Calculated properties

formula	symmetry	system	method	remark	result
Zn2Ti4ON	C2/m, no. 12	SL with (m, n) = (2, 2)	r²SCAN	-	density of states within about 0.4 eV of the Fermi level 0.580 states/eV per atom
Am2O2BrCl	P21/m, no. 11	SL with (m, n) = (2, 2)	TM	doubtful	magnetic moment 0.0 μB per atom
CdZn2BiSb	P3m1	3 + 3 superlattice	rSCAN	-	density of states within about 0.4 eV of the Fermi level 0.268 states/eV per atom
Sn2Au2Ca	C2/m, no. 12	-	optB88-vdW	-	computed band gap 0.0 eV
Ta2Ti2WRu3	P4/mmm	4 + 4 superlattice	HSE06	-	volume 15 Å³ per atom
Ga8La2MgCa	P-4m2, no. 115	SL with (m, n) = (1, 1)	r²SCAN+SOC	-	formation energy -0.4 eV per atom
LuOBr	-	two-dimensional structure, bilayer, parallel stacking, Br over Br	LDA	-	ionization energy 7.3 eV
PbAt2	-	two-dimensional structure, bilayer, 180° twist, At on top of At	HSE06	-	ionization energy 6.2 eV